Relaxed structures from a DFT study of the aqueous cleavage of the Ge-Ge bond of Ge(GeH3)(OH)2-GeH3 (a cluster model of germanium) by HF; 2 further explicit waters

They can include metastable forms and fragments. Learned potentials proposed many of the starting structures.

The reactants' complex (1 F, 3 Ge, 13 H and 4 O atoms, singlet), relaxed in B3LYP-D4 in a continuum of water:
21
pbc="F F F"
O -0.9 -0.953 -0.675
Ge 0.341 -0.522 0.617
O 1.659 0.378 -0.301
Ge 1.197 -2.672 1.398
Ge -0.635 1.199 2.047
F -0.491 -2.678 -2.334
O -1.91 1.321 -1.707
O 0.599 2.39 -1.821
H -1.336 -0.142 -1.06
H -0.654 -1.955 -1.651
H 2.2 -2.42 2.535
H 1.895 -3.384 0.225
H 0.022 -3.522 1.91
H -0.784 2.499 1.239
H 0.289 1.436 3.254
H -2.013 0.718 2.532
H 0.726 3.219 -1.336
H -1.05 1.812 -1.75
H 2.236 -0.218 -0.805
H 1.049 1.7 -1.272
H -2.439 1.794 -1.046

The products' complex (1 F, 3 Ge, 13 H and 4 O atoms, singlet), relaxed in B3LYP-D4 in a continuum of water:
21
pbc="F F F"
O 0.28 0.89 0.809
Ge 0.611 0.254 -0.852
O 2.38 0.253 -0.982
Ge -0.579 1.252 -2.735
Ge -3.382 -0.389 0.099
F 0.194 -1.487 -0.653
O 1.461 -0.584 2.807
O 3.579 -0.98 1.121
H 1.664 -0.003 3.555
H -2.834 0.95 0.628
H 0.446 2.109 -3.488
H -1.102 0.096 -3.593
H -1.712 2.097 -2.145
H -2.865 -0.619 -1.33
H -4.92 -0.338 0.092
H -2.907 -1.533 1.011
H 3.678 -1.932 0.969
H -0.661 1.092 0.948
H 0.974 -0.015 2.163
H 2.864 -0.9 1.802
H 2.832 -0.21 -0.224

An intermediate (1 F, 3 Ge, 13 H and 4 O atoms, singlet), relaxed in B3LYP-D4 in a continuum of water:
21
pbc="F F F"
O 1.662 0.884 -0.731
Ge -0.001 1.595 -0.579
O -0.487 1.111 1.079
Ge -1.541 1.276 -2.45
Ge -1.014 -2.398 0.264
F 0.379 3.312 -0.26
O 1.409 0.038 2.783
O 1.935 -1.316 0.654
H 2.012 0.915 -1.637
H -1.058 0.315 1.053
H -0.844 1.873 -3.677
H -2.825 2.023 -2.078
H -1.743 -0.237 -2.559
H -1.748 -2.719 -1.106
H -1.995 -1.205 0.695
H -1.734 -3.516 1.134
H 1.918 -0.526 0.021
H 0.747 0.576 2.284
H 2.104 0.661 3.05
H 0.99 -1.797 0.49
H 1.833 -0.866 1.57

An intermediate (1 F, 3 Ge, 13 H and 4 O atoms, singlet), relaxed in B3LYP-D4 in a continuum of water:
21
pbc="F F F"
O -0.578 -2.343 -1.917
Ge -0.366 -1.416 -0.355
O 0.2 0.288 -2.002
Ge 1.962 -1.202 0.369
Ge -2.308 -0.058 0.255
F -0.794 -2.888 0.728
O 0.428 1.858 2.105
O 0.674 2.523 -0.563
H -0.881 -3.241 -1.706
H 0.607 2.283 0.393
H 2.676 -2.537 0.081
H 2.69 -0.055 -0.35
H 1.975 -0.945 1.889
H -2.331 1.286 -0.491
H -2.27 0.2 1.775
H -3.58 -0.862 -0.082
H 1.582 2.844 -0.678
H 0.98 1.092 2.331
H -0.567 0.476 -2.564
H 0.378 1.134 -1.508
H -0.478 1.563 2.29
